First-principles data

| formula | symmetry | case | theory | remark | result |
|---|---|---|---|---|---|
| zinc-blende AlSb | - | (110)-oriented surface, t_film = 8.7 Å | PBE+D3(BJ) | doubtful: it includes the strain energy of another functional's geometry | surface energy 0.77 J/m² |
| TiGeO4 | Cmmm | (010)-oriented surface, t_film = 13.0 Å | HSEsol | - | electron affinity 6.11 eV |
| Al2PAs | R3m | (11-20) surface, 9.9 Å film | DFT (PBEsol) | - | electron affinity 4.73 eV |
| CdHg2ZnTe4 | Pmm2 | As substituting for Te (next to 2 Hg and 2 Zn), 25% As | DFT (PBE) | - | lattice constant a 4.429 Å; lattice constant b 9.103 Å; lattice constant c 6.443 Å; mean distance from the doped site to its 4 nearest neighbours 2.558 Å; change in volume per atom -6.569 % |